Computed values

transition-state theory on optB88-vdW//r²SCAN+rVV10 predicts that methanethiol adsorbed on non-crystalline SiO2 with 4.1 surface OH groups per square nanometer (1.45 nm² supercell) (remark: not checked against measurements; one patch of a glass that a learned potential made; the slab has a lower form) has a Arrhenius activation energy of molecular desorption (250 °C) of 0.67 eV, a log10 of the rate constant of molecular desorption in s⁻¹ (150 °C) of 7.5, a log10 of the rate constant of molecular desorption in s⁻¹ (250 °C) of 9.1, a log10 of the rate constant of molecular desorption in s⁻¹ (350 °C) of 10.1 and a log10 of the rate constant of molecular desorption in s⁻¹ (450 °C) of 10.8.

B2GP-PLYP-D3(BJ)//ωB97X-D3(BJ) gives the gas-phase DI channel e⁻ + SnF4(C2H4) → 2e⁻ + SnF3(C2H4)⁺ + F (remark: not checked against measurements) a thermochemical threshold energy at 0 K of 12.62 eV.

ωB97M-V//ωB97X-D3(BJ) gives the homogeneous gas reaction SiBr4 + SiH2 → SiH2BrSiBr3 (bond insertion) a Eckart tunneling factor at the highest transition state (100 °C) of 1, a Eckart tunneling factor at the highest transition state (200 °C) of 1, a Eckart tunneling factor at the highest transition state (300 °C) of 1 and a Eckart tunneling factor at the highest transition state (400 °C) of 1.

HSE06 on r²SCAN+rVV10 geometries gives strontium-doped HfO2 in the polar Pca2_1 phase, Sr on 3.12% of cation sites with compensating V_O on 1.56% of O sites (ε = +1% (biaxial), (001) film, Hf31SrO63 SQS supercell, uniform P reversal, oxygen moving across the cation planes via a Pbcm structure) a theoretical band gap (at the transition state) of 4.8 eV.